{"compound": "Ge5SSe2Te2", "space_group": "R-3m", "method": "r²SCAN", "remark": "doubtful: the gap is so narrow that the bands may be crossed or inverted", "calculated lowest direct band-gap energy E_dir [eV]": 0.267}
{"compound": "Al6PAs2Sb3", "space_group": "P3m1", "method": "r²SCAN", "cell parameter a [angstrom]": 4.155, "c-axis length [angstrom]": 20.59, "density [g/cm3]": 3.818, "mean distance to the closest neighbouring atom [angstrom]": 2.507, "shortest As–neighbor distance in the first coordination shell [angstrom]": 2.469, "distance from As to its farthest first-shell neighbor [angstrom]": 2.521}
{"compound": "GaAlPBi", "space_group": "P-4m2", "system": "constrained to the GaAlPSb lattice", "method": "GGA-PBEsol", "calculated VBM–CBM gap [eV]": 0.00}
{"compound": "Cs2Y2S3Te", "space_group": "P3m1", "system": "-4.5% biaxial strain in the (0001) plane", "method": "HSE06", "calculated VBM–CBM gap [eV]": 1.04}
{"compound": "TbY2Si6", "space_group": "R-3m", "method": "HSE06", "remark": "not the ground state", "total magnetic moment per atom [μB per atom]": 0.67}
{"compound": "MgScCuSn", "space_group": "F-43m", "system": "constrained to the MgScPdSn lattice", "method": "GGA-PBEsol", "room-temperature resistivity [μΩ·cm]": 30.4}
{"compound": "Sr2MnSO6", "space_group": "Fm-3m", "method": "HSE06", "remark": "not the ground state", "total magnetic moment per atom [μB per atom]": 0.50}
{"compound": "MgZn2SeTe2", "space_group": "Imm2", "method": "PET-OMAD-S+D3(BJ) (machine-learned potential)", "κ_l,avg (300 K) [W/mK]": 8.343, "isotropic average of the lattice thermal conductivity tensor at 300 K in the absence of isotopic disorder [W/mK]": 8.568}
{"compound": "KAsF4", "space_group": "C2", "system": "+1.5% biaxial strain in the (001) plane", "method": "GGA-PBEsol", "calculated lowest direct band-gap energy E_dir [eV]": 4.814}
{"compound": "LaSc2In3N6", "space_group": "P3m1", "method": "GGA-PBEsol", "incompressibility [GPa]": 174}
{"compound": "Ti2CrN", "space_group": "R-3m", "system": "constrained to the Zr2CrN lattice", "method": "r2SCAN-L", "total magnetic moment per atom [μB per atom]": 1.05}
{"compound": "InGaBAlP4", "space_group": "Pm", "system": "-1.2% uniaxial strain along [001]", "method": "r²SCAN", "strain energy per atom [meV per atom]": 1.380, "uniaxial stress (+ tensile, − compressive) [GPa]": -1.896}